rev-vdW-DF2 predicts that Ag1 C1 N1 O1 (Cmcm, No. 63) (under 8 GPa pressure) has a theoretical smallest direct gap of 1.773 eV.
HSE06 predicts that CsCdAlP2 (C2/m) has a theoretical smallest direct gap of 1.776 eV.
HSE03 gives Pb5 S5 Sn1 Te1 (P3m1, No. 156) ((0001)-plane biaxial strain: -0.5%) a theoretical smallest direct gap of 0.780 eV.
revM11 predicts that Ag2 Hf1 Se3 (Cmc2_1, No. 36) has a theoretical smallest direct gap of 5.820 eV.
HSE06+D3 predicts that β-KrF2 (P42/mnm) has a theoretical smallest direct gap of 5.498 eV and a hole mass (harmonic mean over directions) of 2.309 m_e.
r2SCAN predicts that O8 Si2 Sn1 Zn3 (C2/m, No. 12) has a theoretical smallest direct gap of 2.674 eV.
vdW-DF2 gives Ga1 N4 Sc1 Y2 (I-4m2, No. 119) a theoretical smallest direct gap of 0.774 eV.
PBEsol predicts that 27H-silicon carbide (ε_[11-20] = +1%, uniaxial) has a theoretical smallest direct gap of 2.944 eV. When unstrained SiC (3C, F-43m) is measured, the smallest direct gap is 6.0 eV (298 K).
HSE06@PBE predicts that Bi2 Sb2 Se1 Te5 (Cm, No. 8) has a theoretical smallest direct gap of 0.593 eV.
HSE06 predicts that As1 Bi1 Cs4 O5 (Cm, No. 8) has a theoretical smallest direct gap of 3.686 eV and a median energy of the optical transitions of 9.342 eV.
HSE06 predicts that C1 N1 Na1 O1 (Cm, No. 8) has a theoretical smallest direct gap of 6.219 eV and a hole mass (harmonic mean over directions) of 2.404 m_e.
HSE06 gives Cd1 Cs1 P2 Tl1 (C2/m, No. 12) a theoretical smallest direct gap of 0.687 eV.